| compound | space group | theory | adsorption energy of NO by r2SCAN [eV] |
|---|---|---|---|
| (001)-oriented triclinic ZnFe₂(SeO₄)₄ surface | P-1, #2 | DFT-r2SCAN | 3.28 |